{"formula": "tetragonal ZrIn2Al", "sg": "I4/mmm", "xc": "DFT-r2SCAN", "density [g cm⁻³]": 6.998, "average nearest-neighbor distance [Å]": 2.927, "a-axis lattice constant [Å]": 4.139, "lattice constant c [Å]": 9.634, "average distance from the Al site to its 12 nearest neighbors [Å]": 3.093}
{"formula": "trigonal AuSnAs", "sg": "P3m1", "xc": "DFT-r2SCAN", "density [g cm⁻³]": 9.936, "average nearest-neighbor distance [Å]": 2.724, "a-axis lattice constant [Å]": 3.924, "lattice constant c [Å]": 4.897, "average distance from the Sn site to its 6 nearest neighbors [Å]": 2.852}